Calculated properties

* wurtzite gallium nitride, germanium-for-nitrogen substitution, charge 0, spin 1/2, about C1 symmetry, nucleus: Ga with 4 N at 1.92 to 1.95 Å, 5.01 Å from the atom with the most spin: PBEsol on HSE06 geometries (remark: the isotropic part lacks core polarization) Fermi contact term for ⁶⁹Ga 26.5 MHz, ⁶⁹Ga anisotropic hyperfine parameter b (A∥ = a + 2b) 3.74 MHz